Simulation summary

HSE06-D3(BJ)//r2SCAN+rVV10 run on (0001) face of beta-Si3N4 bearing 6.0 chlorine atoms and 6.0 NH groups per square nanometer, etch step (*N)2SiCl2 + HCl(g) → (*N)SiCl3 + *NH (HCl breaking the Si-N back bond; once the site has reacted with 1 HCl; the site also has a dative bond to *NH2), simulation cell of 1.50 nm² (remark: not checked against measurements; other bonds change too) finished: reaction energy from separated reactants to product at the most favorable site found = -1.21 eV
r2SCAN ΔSCF run on amorphous indium gallium zinc oxide with an atomic ratio of In:Ga:Zn = 3:2:1, O atom (neighbours Ga at 1.88 Å (which has 4 O), Ga at 1.95 Å (3 O), Zn at 2.01 Å (5 O), In at 2.32 Å (5 O); 2.52 Å from the defect) at an O vacancy (charge 0; the missing O was bonded to 2 In, 1 Ga and 1 Zn; nearest metals Zn at 1.5 Å, Ga at 1.7 Å, In at 2.2 Å, In at 2.7 Å and In at 3.2 Å) (remark: not checked against measurements; a learned potential made the glass) finished: ΔBE(O 1s) relative to the O mean in the defect-free film = 0.17 eV
r2SCAN run on Zr at the Ir(111)/TiN(111) coincidence interface with Ti-terminated TiN, most compressed Ir site substituted (one solute per 1.02 nm²), 16:13 commensurate cells, misorientation 13.9°, TiN strains 0.8% and 0.8% (remark: not checked against measurements; an idealized interface, with no sites tried inside the TiN) finished: E_seg relative to a substitutional site in bulk Ir (negative if bound) = 0.34 eV
harmonic transition-state theory on r2SCAN+rVV10//rev-vdW-DF2 run on the reaction SiH* → H* + Si* on Si-terminated Mo3Si(110) precovered with 14.8 Si per nm², 1.35 nm² cell (remark: the same calculation in rev-vdW-DF2 missed its lab check on clean surfaces' barriers; an adsorbed state may be short-lived; the layer has a lower arrangement that the search missed) finished: log10(k_1/s⁻¹), forward step, T = 200 °C = 4.8, log10(k_1/s⁻¹), forward step, T = 300 °C = 6.3, log10(k_1/s⁻¹), forward step, T = 400 °C = 7.4
harmonic transition-state theory on r2SCAN+rVV10//rev-vdW-DF2 run on the reaction RuH2(PF3)4* → RuH2(PF3)3* + PF3* on Al/Ru-terminated RuAl(110) (remark: the same calculation in rev-vdW-DF2 missed its lab check on barriers; only an estimate, as no saddle converged; the slab's lower magnetic state isn't used) finished: log10 of the reverse reaction rate per site in s⁻¹ at unit coverages and 300 °C = -17.1, log10 of the reaction probability per incident gas molecule at 300 °C = 0.0
r2SCAN molecular dynamics run on disilicon dinitride oxide (Si2N2O), nitrogen recoil atom, sinoite structure, c < b < a, PKA bonded to 3 Si, 200-atom supercell, 0 K, recoil away from a neighbor about 3° off their bond axis, 60° from the direction to a bonded neighbor, 14° from the c axis, impact parameter 1.1 Å with the N atom 2.5 Å ahead, single trajectory, PKA energy 15.7 eV finished: shortest O-Si interatomic distance in the supercell during the trajectory = 1.55 Å, minimum Si–Si pair separation r_min attained in the simulation box = 2.44 Å
PBEsol at r2SCAN's lattice run on carbon (C) in Fd-3m, nitrogen on a lattice site next to oxygen on a lattice site, charge 0, Cs symmetry, atom: the defect's N, with 3 C as neighbours finished: highest single-atom vibrational wavenumber with all other atoms frozen = 987 cm⁻¹
optB88-vdW//rev-vdW-DF2 run on the reaction SiHI2* → SiI2* + H* on Si/Ti-terminated Ti5Si3(0001) (remark: not checked against measurements; the program warned about an electronic state) finished: energy of reaction with all species adsorbed separately = -0.93 eV
PBEsol on HSE06 geometries run on bixbyite indium sesquioxide, gallium on the indium site next to zinc on the indium site, charge 0, spin 1/2, on the In site with 6 O at a mean 2.18 Å and the In site with 6 O at a mean 2.19 Å, about C1 symmetry, nucleus: Ga with 6 O at 1.97 to 2.12 Å, part of the defect, 2.12 Å from the atom with the most spin (remark: a lower, rearranged state exists) finished: ⁶⁹Ga quadrupole coupling constant = 14.0 MHz, integrated spin magnetization in the atom's Voronoi volume = -0.006 electrons
HSE06 run on N on O's site with added H near the interface of amorphous Al2O3 on amorphous InGaZn4O7, 6.4 Å into the amorphous InGaZn4O7 from interface 1 (remark: one site in one model; a nearby site is lower; a lower state of another sort isn't counted; includes a wider rearrangement of the stack; not checked against measurements) finished: reaction energy for defect passivation using H2 molecules as source or sink of atoms, Fermi level at the middle of the amorphous InGaZn4O7 band gap (exothermic negative) = -1.37 eV
HSE06 on r2SCAN geometries run on amorphous In-Ga oxide (In:Ga = 1:1), O atom (bonded to 1 In and 2 Ga; 3.19 Å from the defect) at an O vacancy (charge 0; the missing O was bonded to 3 In and 1 Ga; nearest metals In at 1.7 Å, In at 2.0 Å, In at 2.4 Å, Ga at 2.4 Å and Ga at 3.4 Å) (remark: such values missed their lab check; a learned potential made the glass) finished: ¹⁷O quadrupole coupling constant (C_Q) = 5.48 MHz
r2SCAN run on amorphous indium gallium zinc oxide with an atomic ratio of In:Ga:Zn = 1:1:2, O atom (bonded to 1 In and 3 Zn; 2.94 Å from the defect) at interstitial H (charge -1; as H on metal; nearest metals Ga at 1.7 Å, In at 1.9 Å, Zn at 2.8 Å, Zn at 2.9 Å and Zn at 3.2 Å) (remark: not checked against measurements; a learned potential made the glass; usually not the lowest form at this charge; without the cell's charged background, about 0.2 eV higher per unit of positive charge; with the core hole its sign may differ) finished: O 1s BE shift (initial state only) vs. mean O BE of the defect-free film = -0.14 eV, initial-state O 1s core-level binding energy shift relative to the same atom in the defect-free structure = -0.25 eV
transition-state theory with Eckart tunneling on PBE0-D3(BJ)//ωB97X-D3(BJ) run on bimolecular gas-phase abstraction step F + Hf(CH3O)4 → Hf(CH3O)3(HCHO) + HF (remark: not checked against measurements; in ωB97M-V at 300 °C it's limited by collisions, so only an upper bound; overstated, as the saddle lies below the reactants) finished: log₁₀ of the rate coefficient in cm³ molecule⁻¹ s⁻¹ at 100 °C in the high-pressure limit = -9.3, log₁₀ of the rate coefficient in cm³ molecule⁻¹ s⁻¹ at 200 °C in the high-pressure limit = -9.2, log₁₀ of the rate coefficient in cm³ molecule⁻¹ s⁻¹ at 300 °C in the high-pressure limit = -9.2, log₁₀ of the rate coefficient in cm³ molecule⁻¹ s⁻¹ at 400 °C in the high-pressure limit = -9.2
RPBE//r2SCAN+rVV10 run on Cl-terminated Ge(001)-(2×1), reaction GeCl2(g) + Cl* → GeCl3* (insertion in a surface bond) at a surface Sn atom next to Ge, A = 2.56 nm² per surface cell (remark: not checked against measurements) finished: precursor-state adsorption energy before reaction (negative = bound) = 0.54 eV, reaction energy relative to the separated reactants = 0.35 eV
r2SCAN+rVV10//rev-vdW-DF2 run on reaction Co(acac)2(g) + 2 SiH3CH3(g) → CoSi2(s) + 2 CH3CCH(g) + C2H4(g) + 2 HCHO(g) + 2 CO(g) + 5 H2(g), acac: acetylacetonate (remark: this method missed its lab check, putting depositions too far uphill) finished: electronic energy change of the reaction, ΔE = 10.08 eV, reaction free energy ΔG(T = 200 °C, p_i = 1 bar for each gas) = 2.96 eV, reaction free energy ΔG(T = 300 °C, p_i = 1 bar for each gas) = 1.70 eV, reaction free energy ΔG(T = 400 °C, p_i = 1 bar for each gas) = 0.43 eV
RPBE run on diffusion of the O interstitial or interstitialcy along the (10-12) twin boundary in WC-type TaN (remark: not checked against measurements) finished: defect segregation energy with respect to bulk TaN (negative = bound) = -3.02 eV
HSE06 run on h-boron nitride in P63/mmc, boron antisite on the nitrogen site next to beryllium on the boron site, at the measured lattice, charge 0, spin 1/2, about Cs symmetry, nucleus: B with 2 B at 1.59 Å, part of the defect and with the most spin (remark: in a test radical the isotropic part was over 25% off the all-electron value) finished: boron-11 hyperfine tensor eigenvalue closest to zero = 35.7 MHz, principal ¹¹B hyperfine coupling constant with the second-largest absolute value = 36.3 MHz, largest-magnitude principal value of the ¹¹B hyperfine tensor = 139 MHz, core spin-polarisation contribution to the ¹¹B Fermi contact term = -43.4 MHz
r2SCAN run on amorphous indium gallium zinc oxide with an atomic ratio of In:Ga:Zn = 1:3:6, Ga atom (bonded to 4 O; 3.54 Å from the defect) at an O vacancy with one H 2.5 Å away (charge -1; as H on metal; the missing O was bonded to 1 Ga and 2 Zn; the metals nearest to the vacant site are Zn at 1.3 Å, Ga at 1.7 Å, Ga at 2.8 Å, Zn at 2.9 Å and Zn at 3.4 Å) (remark: not checked against measurements; a learned potential made the glass; metals trap two of the electrons, and in HSE06 such forms are almost never as stable as charge +1; without the cell's charged background, about 0.2 eV higher per unit of positive charge; with the core hole its sign may differ) finished: Ga 1s BE shift (initial state only) vs. mean Ga BE of the defect-free film = -0.29 eV, initial-state Ga 1s core-level binding energy shift relative to the same atom in the defect-free structure = -0.01 eV
ωB97X-D3(BJ) run on gaseous Ti(NCO)(NMe2)3⁺, doublet, cation of: tris(dimethylamido)(isocyanato)titanium finished: Ti Hirshfeld charge = 0.59 e, isocyanato ligand Hirshfeld charge = -0.21 e, least positive Hirshfeld partial charge on a dimethylamido (NMe2) ligand = 0.09 e, maximum Hirshfeld group charge q(NMe2) of an individual dimethylamido ligand = 0.41 e, net Hirshfeld spin population at the Ti site = -0.06, summed Hirshfeld spin population over the NCO ligand atoms = 0.01
r2SCAN run on B diffusion along the coincidence interface of Mo(110) with Si-terminated 3C-SiC(111), 6:5 surface unit cells, twist angle 19.5°, in-plane strain in SiC of 2.3% and 0.2% (remark: this method missed its lab check; an idealized interface; some host atoms leave their sites in the lowest form) finished: interstitial B migration energy along [-111] = 1.11 eV, interstitial B migration energy along [1-12] = 1.88 eV
a mean-field microkinetic model on r2SCAN+rVV10//rev-vdW-DF2 (worse than guessing on published processes) run on thermal ALD of TiSi2 on Si/Ti-terminated C54-TiSi2(131) (axes a < b < c) from Ti(N(CH3)2)3Cp, then SiH2I2, doses: 10 Pa for 2 s then 100 Pa for 10 s, with 5 s purges (remark: this model missed its lab check; the precursor already loosens a ligand as it lands; the model has no sink for the precursor's carbon, so any that stays limits growth; saturation is unsure, as dense layers rebuild the surface; no growth of TiSi2, with solid SiC favoured; that may be false, as this functional puts deposition too far uphill) finished: net per-cycle Si growth at 100 °C = 0.00 atoms/nm², net per-cycle Ti growth at 100 °C = 0.00 atoms/nm², net per-cycle Si growth at 200 °C = 0.00 atoms/nm², net per-cycle Ti growth at 200 °C = 0.00 atoms/nm², net per-cycle Si growth at 300 °C = 0.013 atoms/nm², net per-cycle Ti growth at 300 °C = 0.0064 atoms/nm²
binary-encounter-Bethe (BEB) theory on G0W0 levels//ωB97X-D3(BJ) run on gaseous InCl(OEt), name: chloro(ethoxo)indium (remark: this method missed its lab check) finished: total electron ionization (EI) cross-section maximum = 15.5 Å²
r2SCAN run on initially bare Cu(111), after adding 9.1 Cl per nm², one impact of a neutral 15 eV Ar atom, incident along the normal, aimed at a point 0.1 Å from the middle of the widest gap between the top atoms, on a line that passes 0.09 Å from Cu 0.5 Å below the top and 1.39 Å from Cu 2.5 Å below the top, slab at 0 K, at the moment of the greatest force on the projectile (remark: not checked against measurements; one trajectory, not a mean) finished: potential energy V (zero for the slab at rest with the projectile far away) = 10.26 eV
rev-vdW-DF2//r2SCAN+rVV10 run on H-terminated 4H-SiC(11-20), neutral N atom on Si's site, A = 1.07 nm² per surface cell (remark: r2SCAN+rVV10 missed its lab check; the dopant has lost some of that site's bonds) finished: segregation energy from the fifth atomic layer to the top atomic layer, with that site's H gone to the gas as ½ H2 (negative if favourable) = -2.95 eV